r2SCAN+D3(BJ)-ATM run on Ba6NO3F2 (C2/m, no. 12), (010) facet, d_slab = 11.7 Å finished: surface energy per unit area = 0.52 J/m^2
r2SCAN meta-GGA run on orthorhombic perovskite AlScO3, Ni incorporated on the Al sublattice, site fraction 1/8 (remark: doubtful) finished: calculated largest eigenvalue gap in the neighborhood of the Fermi level = 1.823 eV